Simulation summary

r²SCAN-D4//PBE0-D3(BJ) gives the gas-phase reaction InCl2(OMe) → InCl2 + OMe (remark: not checked against measurements) a bond dissociation energy at 298 K (as an enthalpy) of 255.7 kJ mol⁻¹. ωB97M(2)//PBE0-D3(BJ) gives the gas-phase reaction Si(OMe)3(acac) → Si(OMe)2(acac) + OMe (acac: acetylacetonato) (remark: not checked against measurements) a bond dissociation energy at 298 K (as an enthalpy) of 302.5 kJ mol⁻¹. r²SCAN-D4//PBE0-D3(BJ) predicts that the gas-phase reaction BMe2(CH2tBu) → BMe2 + CH2tBu (remark: not checked against measurements) has a bond dissociation energy at 298 K (as an enthalpy) of 379.2 kJ mol⁻¹. ωB97M-V//PBE0-D3(BJ) gives the gas-phase reaction SiH2Me2 → SiHMe2 + H a bond dissociation energy at 298 K (as an enthalpy) of 395.3 kJ mol⁻¹, a Gibbs free energy of reaction at 298 K and 1 bar of 358 kJ mol⁻¹, a Gibbs free energy of reaction at 500 K and 1 bar of 332 kJ mol⁻¹ and a Gibbs free energy of reaction at 700 K and 1 bar of 305 kJ mol⁻¹.